Computed values

At the GGA-PBEsol level, Mg2Sc2Ir4B (I4/mmm) (remark: without LO-TO splitting) shows a top zone-centre optical mode of 680 cm^-1.